Computed values

stannite Cu2ZnGeSe4 [I-42m] by DFT (r2SCAN) => theoretical density 5.54 g/cm^3, E_compound − E_competing phases 8 meV/atom, E_coh 3.34 eV per atom; vs experimental value: density = 5.54 g/cm³ (tetragonal stannite, calculated from X-ray cell)
elpasolite K₂NaScF₆ [Fm3̄m] by DFT (PBE) => theoretical band gap E_g 6.76 eV